Simulation summary

Q: What does RPBE give for Mo_Si at the (011) twin boundary in C54 TiSi2 (boundary solute density of one atom per 1.13 nm², a, b and c assigned from shortest to longest axis) (remark: not checked against measurements)?
A: The minimum segregation energy over all sites, relative to a substitutional site in bulk TiSi2 (negative if bound) is -0.37 eV.